First-principles data

r2SCAN meta-GGA run on monoclinic HfO2 (space group P21/c), Tc on Hf's site, net spin 1 μB at charge +2 and 2 μB at charge +1 (remark: the host also self-traps holes; such energies were too low in their lab check) finished: vertical photoionization energy (hole release from charge +2) = 1.43 eV